Simulation summary

compound & space group & method & ΔE_mix vs. C2/m KCl2 and C2/m RbCl2 [meV atom⁻¹] \\
\hline
RbKCl4 & P-1 & PBEsol & 3.862 \\